Simulation summary

[PBEsol] CdO (space group Fm-3m), (001) surface, 21.2 Å film: mean nearest-neighbour distance = 2.340 Å, film thickness t from the outermost nuclear positions = 18.77 Å, min. internuclear distance = 2.328 Å